Computed values

tetragonal AuCu₂S₂ (space group I4/mmm); r²SCAN; heat of formation -0.15 eV per atom
BaMgPH (space group P3m1); PBEsol; heat of formation -0.83 eV per atom
orthorhombic LaCuHgAu (space group Amm2), 1 + 1 superlattice; r²SCAN; heat of formation -0.43 eV per atom
Sc2VPO8 (space group I-4m2), 1 + 1 superlattice; HSE06; heat of formation -3.08 eV per atom
α-zirconium monosilicide; PBEsol; heat of formation -1.03 eV per atom; vs experimental value: formation enthalpy -37 kcal/mol (FeB type, 298 K)
monoclinic ZrSnS₄ (space group C2/m); r2SCAN+rVV10 (remark: doubtful: it includes the strain energy of another functional's geometry); heat of formation -1.16 eV per atom
tetragonal MnNiS₂ (space group P4̄m2); rev-vdW-DF2; heat of formation -0.60 eV per atom
trigonal NiPtO₄ (space group P3̄m1), 3 + 3 superlattice; rVV10; heat of formation -0.65 eV per atom
orthorhombic BaSrCaSnO (space group Pmm2), 2 + 2 superlattice; MACE-MPA-0+D3(BJ) (machine-learned potential); heat of formation -1.61 eV per atom
trigonal PdPt₂NiSi₂ (space group P3m1); BEEF-vdW (remark: doubtful: it includes the strain energy of another functional's geometry); heat of formation -0.53 eV per atom
rhombohedral ScSbIn₂O₆ (space group R3), 1 + 1 superlattice; LDA (remark: doubtful: it includes the strain energy of another functional's geometry); heat of formation -2.19 eV per atom
tetragonal PdCu₃ (space group I4/mmm); r²SCAN; heat of formation -0.09 eV per atom
rhombohedral ordered ScAs₀.₅Sb₀.₅ (space group R3̄m); LDA (remark: doubtful: it includes the strain energy of another functional's geometry); heat of formation -1.23 eV per atom
rhombohedral Ru₂Pt₃ (space group R3̄m); PBEsol; heat of formation -0.01 eV per atom
Ag2ScInS4 (space group I-4), 1 + 1 superlattice; r²SCAN; heat of formation -0.93 eV per atom
2H beta-CuCNS; MACE-MPA-0 (machine-learned potential); heat of formation 0.09 eV per atom
monoclinic Pd₂AlSn (space group P2₁/c), 2 + 2 superlattice; r²SCAN; heat of formation -0.64 eV per atom
rhombohedral Pb₂CdHgS₃Se (space group R3m), 2 + 2 superlattice; PBEsol; heat of formation -0.40 eV per atom
MgAlGaSe4 (space group P2), 2 + 2 superlattice; TM (remark: doubtful: it includes the strain energy of another functional's geometry); heat of formation -0.86 eV per atom
cubic Ba₂FeRuO₆ (space group Fm3̄m); RPA@r2SCAN; heat of formation -2.13 eV per atom
IrCo3 (space group Imm2); r²SCAN; heat of formation 0.00 eV per atom
Pd2Pt2NiCu3 (space group P4/mmm), 2 + 2 superlattice; HSE06 (remark: doubtful: it includes the strain energy of another functional's geometry); heat of formation -0.21 eV per atom
trigonal Ba₂AlGaSn₂H₂ (space group P3m1), 1 + 1 superlattice; r²SCAN; heat of formation -0.62 eV per atom
monoclinic LaScZr₂P₄ (space group P2₁/m), 2 + 2 superlattice; r²SCAN; heat of formation -1.60 eV per atom